[rev-vdW-DF2] Si-terminated Mo₃Si(110) with 14.8 Si per nm² preadsorbed plus adsorbed atomic H, in-plane cell area 1.35 nm² (remark: the surface itself rearranges; the layer has a lower arrangement that the search missed): minimum bond length from adsorbed-species hydrogen to surface silicon = 1.50 Å